First-principles data

According to B2GP-PLYP-D3(BJ)//ωB97X-D3(BJ), gas-phase VOF3 fragmenting into VOF2 and atomic fluorine (remark: not checked against measurements) has a bond dissociation energy at 0 K of 5.24 eV.
At the scalar-relativistic r2SCAN level, an isolated system of one neutral carbon atom and one neutral tin atom (lowest state found, referenced to the free atoms) (remark: not checked against measurements) shows an interaction energy (1.6 Å apart) of -0.276 eV and an interaction energy (1.8 Å apart) of -2.776 eV.
At the r2SCAN level, TiN [Fm-3m] (uniaxial deformation normal to the (100) planes, Poisson effect suppressed) (remark: past the first instability in r2SCAN) shows a volume change (at 9% tensile strain) of 9.0 %, a volume change (at 12% tensile strain) of 12.0 %, a volume change (at 15% tensile strain) of 15.0 %, a volume change (at 18% tensile strain) of 18.0 % and a volume change (at 21% tensile strain) of 21.0 %.
At the r2SCAN+rVV10 level, WCl5 on the 0.25 ML fcc-O (2×2) precovered Ir(111) surface (undissociated, 0.98 molecules/nm²) (remark: a bond of the surface opens) shows a deformation energy of the surface of 2.05 eV, a deformation energy of the adsorbate of 1.71 eV, an interaction energy of the deformed adsorbate and surface of -7.24 eV, a nonlocal dispersion term of the adsorption energy of -0.73 eV, a zero-point energy change on adsorption of 0.04 eV and a highest harmonic wavenumber of the adsorbate of 395 cm-1.